First-principles data

wurtzite AlN, complex of an interstitial H atom and a Li-for-Al substitution, charge +1, spin 1, about Cs symmetry, nucleus: N with 4 Al at 1.87 to 1.90 Å, 2.91 Å from the atom with the most spin, mean of 2 alike | DD-PBE0 on HSE06 geometries (remark: the ground state is unsure) | isotropic hyperfine parameter A_iso of ¹⁴N: 1.44 MHz | dipolar hyperfine coupling T of ¹⁴N (A∥ = A_iso + 2T): 1.49 MHz | quadrupolar coupling constant CQ for nitrogen-14: 0.26 MHz | Voronoi atomic spin population ρ: 0.051 electrons
h-BN (P63/mmc, hexagonal), complex of a vacancy on the N sublattice and a Si-for-B substitution, at the measured lattice, charge +1, spin 1/2, about C2 symmetry, nucleus: N with 3 B at 1.41 to 1.45 Å, 1.41 Å from the atom with the most spin, mean of 2 alike | PBEsol on HSE06 geometries | isotropic hyperfine parameter A_iso of ¹⁴N: 11.5 MHz | dipolar hyperfine coupling T of ¹⁴N (A∥ = A_iso + 2T): 2.29 MHz | quadrupolar coupling constant CQ for nitrogen-14: -0.35 MHz | Voronoi atomic spin population ρ: 0.030 electrons
wurtzite GaN, complex of an interstitial H atom and an As-for-N substitution, charge 0, spin 1/2, about Cs symmetry, nucleus: N with 4 Ga at 1.93 to 1.95 Å, 4.75 Å from the atom with the most spin, mean of 2 alike | DD-PBE0 on HSE06 geometries (remark: this charge is never the stable one) | isotropic hyperfine parameter A_iso of ¹⁴N: 5.65 MHz | dipolar hyperfine coupling T of ¹⁴N (A∥ = A_iso + 2T): 0.41 MHz | quadrupolar coupling constant CQ for nitrogen-14: -0.38 MHz | Voronoi atomic spin population ρ: 0.009 electrons
β-Si3N4, complex of a Mg-for-Si substitution and a C-for-N substitution, charge 0, spin 1/2, on the N site with 3 Si at a mean 1.73 Å, about C1 symmetry, nucleus: N with 3 Si at 1.71 to 1.72 Å, 2.56 Å from the atom with the most spin | DD-PBE0 on HSE06 geometries | isotropic hyperfine parameter A_iso of ¹⁴N: 3.60 MHz | dipolar hyperfine coupling T of ¹⁴N (A∥ = A_iso + 2T): 2.56 MHz | quadrupolar coupling constant CQ for nitrogen-14: -1.91 MHz | Voronoi atomic spin population ρ: 0.043 electrons
sinoite (Si2N2O), complex of a B-for-Si substitution and an Al-for-Si substitution, charge -1, spin 1/2, about C1 symmetry, nucleus: N with 3 Si at 1.72 to 1.74 Å, 2.85 Å from the atom with the most spin | r²SCAN on HSE06 geometries (remark: in a test radical the isotropic part was over 25% off the all-electron value) | isotropic hyperfine parameter A_iso of ¹⁴N: 4.89 MHz | dipolar hyperfine coupling T of ¹⁴N (A∥ = A_iso + 2T): 1.91 MHz